Simulation summary

Crystal & Space group & Case & Method & Remark & Result \\
\hline
PtSi & Pnma & off-center H on Si's site & PBEsol & not checked against measurements; the crystal distorts easily, so it may depend on the cell & relative formation energy of H (most stable site = 0) under extreme Pt-rich conditions, at which a native defect forms at no energy cost 0.00 eV; relative formation energy of H (most stable site = 0) under extreme Si-rich conditions, at which a native defect forms at no energy cost 0.60 eV; defect formation energy relative to the lowest-energy H site, with chemical potentials halfway between their extremes 0.00 eV \\
gas-phase dissociation ReO2(OMe) → ReO2 + OCH3 & - & - & r2SCAN-D4//ωB97X-D3(BJ) & not checked against measurements & bond dissociation energy D_0 4.71 eV \\
Σ41 (540)[001] symmetric tilt grain boundary in fcc Ir & - & - & PBEsol + spin-orbit coupling + Landauer transport & the same calculation in r2SCAN missed its lab check & areal resistance 0.339 fΩ m²; mean electron reflectance 39.6 %; G/A (Landauer) 1.168 ×10¹⁵ S/m² \\
bare Si(100), with buckled dimers (p(2×2)) & - & O atom (in C2H5O; bonded to C, and to Si of the surface) of reacted Si(OEt)4 (split into C6H15O3Si (on Si) and C2H5O (on Si)), coverage 0.85 per nm² & r2SCAN ΔSCF on r2SCAN+rVV10 geometries & not checked against measurements; other products may be lower & O 1s BE shift from O bonded to C and Si in TEOS vapor -0.85 eV; initial-state part of the O 1s shift (relative to O bonded to C and Si in gaseous Si(OEt)4) 1.24 eV; final-state (screening) part of the O 1s shift (relative to O bonded to C and Si in gaseous Si(OEt)4) -2.09 eV \\
freestanding monolayer h-BN with adsorbed SiF$_4$ & - & molecular adsorbate, areal density 0.74 nm⁻² & rev-vdW-DF2//r2SCAN+rVV10 & not checked against measurements & binding energy to the surface (negative if bound) -0.19 eV \\
CHCHCCCH(ads) on (Co,Si)-terminated CoSi(100) (Si precoverage = 16.2 atoms/nm²) & - & surface cell area 1.17 nm² & optB88-vdW//rev-vdW-DF2 & the same calculation in rev-vdW-DF2 missed its lab check on clean surfaces; the surface itself rearranges; the layer rearranges into a lower form than its reference; an adsorbed state may be short-lived; the layer is metastable & E$_{form}$ using CH$_4$ gas and H$_2$ gas as references 5.86 eV; adsorption energy relative to that on the clean surface (positive = destabilized) -0.50 eV \\
N(CH$_3$)$_3$(ads) → CH$_3$N(CH$_2$)CH$_3$(ads) + H(ads) on NiAl(110) with mixed Al/Ni termination & - & - & harmonic transition-state theory on RPBE//rev-vdW-DF2 & - & log10 of the rate constant of the forward reaction in s⁻¹ at 200 °C -2.1; log10 of the rate constant of the forward reaction in s⁻¹ at 300 °C 0.5; log10 of the rate constant of the forward reaction in s⁻¹ at 400 °C 2.3; lg(k$_{rev}$/s⁻¹) at 300 °C, site-normalised, unit coverages 6.0; base-10 logarithm of the reactive sticking coefficient at 300 °C -15.8 \\
Al-Ti compound Al$_3$Ti & I4/mmm & aluminum atoms randomly occupying titanium lattice sites, tetragonal D022, Ti-site defect fraction 25%, equivalent to 6.2 in every 100 lattice sites & PBEsol & - & mass per unit volume 3.25 g/cm³; ΔV/V$_0$ vs. the defect-free crystal with equal site count (uncertainty ≥ 0.5 percentage points) 1.3 % \\
gaseous Ir(MeCp)2 & - & name: bis(methylcyclopentadienyl)iridium & ωB97M-V//ωB97X-D3(BJ) & - & C 2p character of the orbital vacated on vertical ionization 52 %; Ir 5d character of the orbital vacated on vertical ionization 44 %; r.m.s. radius of the orbital that loses an electron on vertical ionisation 2.1 Å \\
(101)-oriented α-cristobalite SiO$_2$ with 4.9 single surface silanol groups per square nanometer & - & etch step (*O)3Si(OCH3) + H2O(g) → (*O)3Si(OH) + CH3OH(g) (H2O replacing OCH3), 1.63 nm² surface cell & HSE06-D3(BJ)//r2SCAN+rVV10 & not checked against measurements & reactant adsorption energy (negative if bound) -0.69 eV; overall reaction energy (isolated reactants to isolated products) 0.12 eV; energy of the separated products relative to the separated reactants for the best site found 0.05 eV; ΔE$_{rxn}$ from isolated reactants to adsorbed products (before desorption) -0.54 eV; desorption energy E$_{des}$ of the volatile product 0.66 eV \\
zincblende SiGe & - & V$_{Si}$–Ga$_{Si}$, chemically ordered alloy, total spin moment of 1 μ_B in the 0 charge state and 0 μ_B in the -1 charge state & HISS & the same atoms are lower as another defect; the spin is unsure; may be a broken-symmetry spin state & ΔQ (0/-1) 7.24 amu^½ Å; largest atomic displacement between the 0 and -1 charge states 0.64 Å \\
the reaction Ti(N(CH3)2)Cl* → Ti(N(CH3)2)* + Cl* on N/Ti-terminated TiN(100) & - & - & r2SCAN+rVV10//rev-vdW-DF2 & the same calculation in rev-vdW-DF2 missed its lab check & barrier height from the adsorbed reactant to the transition state 1.71 eV \\
process SOF(g) + e⁻ → SO(g) + F⁺(g) + 2e⁻ & - & - & PBE0-D3(BJ)//ωB97X-D3(BJ) & not checked against measurements & thermochemical threshold at 0 K 21.05 eV \\
amorphous In-Ga-Zn oxide (In:Ga:Zn = 1:4:1) & - & O atom (neighbours Ga at 1.85 Å (which has 4 O), Zn at 1.89 Å (4 O), In at 2.05 Å (5 O); 3.82 Å from the defect) at an O vacancy (charge +2; the missing O was bonded to 1 In and 2 Ga; nearest metals Ga at 1.7 Å, Ga at 2.1 Å, In at 2.8 Å, Zn at 3.0 Å and Ga at 3.4 Å) & r2SCAN & such values missed their lab check; a learned potential made the glass & C_Q (e²qQ/h) of ¹⁷O 5.21 MHz; EFG tensor asymmetry 0.27 \\
O vacancy near the interface between amorphous Al$_2$O$_3$ and bixbyite In$_2$O$_3$(001), Al$_2$O$_3$ on top & - & 1.1 Å into the amorphous Al2O3 from interface 2, total charge 0, reaction: the O vacancy + H2 → 2 H on its cations & r2SCAN & one path at one site in one model; an end point may not be fully relaxed; may include a change elsewhere in the stack; more than one step, with one saddle converged; only H's modes are counted; not checked against measurements & ZPE(TS) − ZPE(initial state), H isotope -0.013 eV; ZPE correction to E$_a$,fwd with D in place of H -0.009 eV; ΔZPE‡_rev (H) 0.007 eV; zero-point energy correction to the reverse barrier for deuterium 0.005 eV; ZPE correction to the reaction energy (H) -0.020 eV; ΔE$_{ZPE}$ (reaction, D) -0.014 eV \\
thermally activated (plasma-free) ALD of WSi2 on tetragonal WSi2(112) with Si termination, half-cycles in the order WBr5, SiH3N(CH3)2 & - & doses: 10 Pa for 2 s then 100 Pa for 10 s, with 5 s purges & a mean-field microkinetic model on rev-vdW-DF2 (worse than guessing on published processes) & this model missed its lab check; growth from the precursor alone may be false; some by-products' volatility is assumed; saturation is unsure, as dense layers rebuild the surface; no growth of WSi2; that may be false, as this functional puts deposition too far uphill & net growth per cycle (GPC) of Si at 100 °C 0.00 atoms/nm²; net growth per cycle (GPC) of W at 100 °C 0.00 atoms/nm² \\
hydroxyl-covered monoclinic HfO$_2$(-111) with OH densities of 2.3 nm⁻² (terminal) and 2.3 nm⁻² (bridging) & - & O atom (in C5H9O2; bonded to C, and to Hf of the surface; one of 2 alike) of reacted tBuCOOH (split into C5H9O2 (on Hf) and H (on O)), adsorbate coverage of 0.76 per nm² & r2SCAN ΔSCF on r2SCAN+rVV10 geometries & its lab check passed, but had no case like this; other products may be lower & O 1s XPS binding energy referred to the vacuum level of the surface before adsorption and calibrated to a single measured peak 537.10 eV; O 1s chemical shift referenced to the substrate's own O 1s line 1.90 eV; initial-state O 1s chemical shift referenced to the substrate signal 0.92 eV; ΔBE_final(O 1s) vs. substrate peak 0.98 eV \\
pristine Cu(111) & - & ordered monolayer of the sulfonic acid C10H5F17O3S (R-SO3H → RSO3* + ½ H2, R = 1H,1H,2H,2H-perfluorodecyl), molecules packed at 3.64 per nm², 2 to a cell & optB88-vdW on rev-vdW-DF2 geometries & not checked against measurements; noisy by about 0.05 eV & bare-surface work function Φ$_0$ 5.06 eV \\
(Si, Ce)-codoped t-ZrO$_2$ (P42/nmc) with dopants on 6.25% and 6.25% of cation sites, respectively & - & relaxed lattice parameters and positions (zero stress), one Zr$_{28}$Si$_2$Ce$_2$O$_{64}$ SQS, no configurational averaging & r2SCAN & the same calculation in r2SCAN+rVV10 missed its lab check; the tetragonal cell is distorted, and is tetragonal only on average; the cell is held, and may deform if free & ε$_r$^S (static, mean) 40.2; ε$_{min}$^S (static, smallest principal value) 20.3; intermediate principal component of the static permittivity tensor (clamped) 47.0; largest principal static ε$_r$ at constant strain 53.3 \\
low-density amorphous InGaZnO$_4$ (5.24 g/cm³) & - & O atom (bonded to 1 In, 1 Ga and 1 Zn; to 1 In, 1 Ga and 2 Zn without the defect; 2.80 Å from the defect) at an O vacancy holding two H (charge 0; as two H on metals; the missing O was bonded to 2 Ga and 2 Zn; nearest metals Ga at 1.8 Å, Zn at 2.1 Å, Ga at 2.7 Å, Zn at 2.7 Å and Zn at 3.6 Å) & r2SCAN & not checked against measurements; a learned potential made the glass; includes a lasting rearrangement of the glass; with the core hole its sign may differ & initial-state O 1s core-level binding energy shift relative to the O average in the defect-free film -0.58 eV; change in the atom's initial-state O 1s binding energy on introducing the defect -0.49 eV \\
CH$_2$CHCCH* → CHCHCCH* + H* on Ru(10-15) & - & - & RPBE//rev-vdW-DF2 & not checked against measurements & energy change of the surface reaction, each species adsorbed on its own -0.07 eV \\
amorphous In-Ga-Zn oxide (In:Ga:Zn = 1:1:2) & - & 13 O atoms (those within 4 Å of the defect) at interstitial H (charge -1; as H on metal; nearest metals In at 1.8 Å, In at 1.9 Å, Zn at 2.2 Å, Zn at 2.9 Å and Zn at 3.2 Å) & r2SCAN & not checked against measurements; a learned potential made the glass; usually not the lowest form at this charge; includes a lasting rearrangement of the glass; without the cell's charged background, about 0.2 eV higher per unit of positive charge & average O 1s XPS binding-energy shift (initial-state approximation, referenced to the same atoms without the defect) -0.03 eV \\
aqueous cleavage of the Sn-O bond of Sn(CH3)(OH)2-OSn(OH)2CH3 (a cluster model of a tin-oxo resist) by oxalic acid & - & 3 additional explicit water molecules, 1 M etchant, pathway in which the metal first binds the incoming group & LC-ωPBE-D3(BJ)/SMD//B3LYP-D4 & this method missed its lab check; includes the metal's uptake of water; the metal may hold too few waters; forms with a further bridge, which can be much lower, were left out & relative Gibbs energy of the pre-reactive complex (25 °C, separated reactants as zero) -21.5 kJ mol⁻¹; free energy of intermediate 1 (bond not yet cleaved, new ligand other than water bound to the metal) at 25 °C with respect to the separated reactants -23.4 kJ mol⁻¹; G(TS2) − ΣG(isolated reactants) for the Sn–O bond-forming step at 25 °C -9.2 kJ mol⁻¹; ΔG of the second intermediate vs. separated reactants (bond intact, new ligand other than H2O on the metal, 25 °C) -66.2 kJ mol⁻¹; relative free energy of TS3 (2 H transfers, 25 °C, isolated reactants = 0) -49.6 kJ mol⁻¹; ΔG(separated reactants → Int3, 25 °C) with the bond unbroken and a new metal-bound group other than H₂O -70.0 kJ mol⁻¹ \\
bare Co(0001) surface & - & bis(ethylcyclopentadienyl)ruthenium adsorbed on a full inhibitor layer of acetylacetone (enol) (bound by Hacac → C5H7O2* + ½ H2; 2.7 per nm²), less one molecule per cell,, 1.47 nm² supercell & transition-state theory on rev-vdW-DF2//r2SCAN+rVV10 & not checked against measurements; with estimated vibrations & Arrhenius E$_{des}$ for intact molecular desorption at 250 °C 0.73 eV; log10 k$_{des}$ (k$_{des}$ in s⁻¹) for desorption of the intact molecule at 150 °C 9.6; log10 k$_{des}$ (k$_{des}$ in s⁻¹) for desorption of the intact molecule at 250 °C 11.2; log10 k$_{des}$ (k$_{des}$ in s⁻¹) for desorption of the intact molecule at 350 °C 12.4 \\
a shorted capacitor of polar (Pca21) HfO2 (001) between N-ended ZrN(111) electrodes & - & 8 cation planes thick, rock-salt ZrN strained to fit the film, abrupt single-domain model, polarization counted from cubic fluorite & PBEsol with a finer k-mesh on r2SCAN+rVV10 geometries & the same calculation in HSE06 missed its lab check; the electrode is strained by up to 6.9%; an electrode reconstructed & n-type SBH (polarization away from the interface) 2.33 eV; n-type Schottky barrier with polarisation pointing towards the interface 3.47 eV; hole barrier Φ$_h$ at the interface with negative bound polarization charge 2.12 eV; hole barrier Φ$_h$ at the interface with positive bound polarization charge 0.98 eV \\
aluminum nitride AlN & P6$_3$mc & (10-10) inversion domain boundary with the IDB* structure, at a hole carrier density n$_h$ of 10×10^20 cm^-3 & r2SCAN & not checked against measurements & fault energy per unit area 234 mJ/m² \\
adsorbed cyclo[CH(SiCl)CHCHCHCH] on the Si-terminated TaSi$_2$(10-12) surface & - & - & rev-vdW-DF2 & - & largest C-C bond length inside the adsorbate 1.55 Å \\
gas-phase dissociation PH2(OEt) → PH2 + OEt & - & - & ωB97M-V//ωB97X-D3(BJ) & not checked against measurements; a structure keeps a stray imaginary mode & bond dissociation energy D_0 3.37 eV \\
PtO on Pt(111) & - & - & r2SCAN+rVV10//rev-vdW-DF2 & the same calculation in rev-vdW-DF2 missed its lab check & ΔE$_{ads}$ (negative for stable adsorption) -4.23 eV; formation energy referenced to solid Pt and gas-phase H$_2$O and H$_2$ 2.36 eV \\
vapor-phase conversion of ZrCl$_4$ and AlH(CH$_3$)$_2$ into ZrHCl$_3$ and Al(CH$_3$)$_2$Cl by exchange of ligands & - & - & ωB97X-D3(BJ) & - & Zr–H internuclear separation for the new bond in the first-listed product 1.82 Å; MBO of the newly formed Zr–H bond in product 1 0.98; Hirshfeld charge of Zr in the first product 0.64 e; Al-Cl bond length in the second product (bond formed by the reaction) 2.11 Å; Mayer bond order of the new Al-Cl bond in the second product 1.14; partial atomic charge of aluminum in the second product (Hirshfeld method) 0.58 e \\
first transition state in the aqueous oxidation of the Ge-Si bond of Ge(OSiH3)3-SiH3 (a cluster model of SiGe under its native oxide) by H2O2 & - & 3 further explicit waters, etchant at 1 mol/L, multistep oxidation; at this point: Si-O forms and H transfer & B3LYP-D4/C-PCM & - & Ge–Si(leaving group) distance 2.414 Å; imaginary frequency (absolute value) 325 cm^-1 \\
gas-phase DEA reaction ZrCl$_2$(OH) + e⁻ → ZrCl(OH)⁻ + Cl & - & - & CCSD(T)//ωB97X-D3(BJ) & not checked against measurements & thermochemical threshold at 0 K 4.22 eV \\